{"compound": "Cs2NaSbS4", "space_group": "I-42m", "method": "r2SCAN+rVV10", "cell volume per atom [Å³ per atom]": 31.3}
{"compound": "Ca3NO3Sc", "space_group": "#123", "method": "r²SCAN", "cell volume per atom [Å³ per atom]": 13.1}
{"compound": "Na3VO4", "space_group": "C2", "method": "r²SCAN", "cell volume per atom [Å³ per atom]": 14.1}
{"compound": "BaHfO8P2", "space_group": "#12", "method": "r²SCAN", "cell volume per atom [Å³ per atom]": 14.9}